Computed values

zinc-blende MnTe | r²SCAN+rVV10 | spin-induced phonon frequency shift at the Gamma point: 2 cm-1 | lowest Γ-point optical phonon frequency across both magnetic orders: 191 cm-1